1. low-density a-InGaZnO4 model with ρ = 5.24 g·cm⁻³, Zn atom (bonded to 4 O; 2.60 Å from the defect) at interstitial H (charge +1; as a hydroxyl; nearest metals Zn at 2.6 Å, Zn at 2.6 Å, In at 2.8 Å, In at 2.9 Å and Ga at 3.2 Å): LAK on r²SCAN geometries (remark: such values missed their lab check; a learned potential made the glass) ⁶⁷Zn quadrupolar coupling constant C_Q -18.8 MHz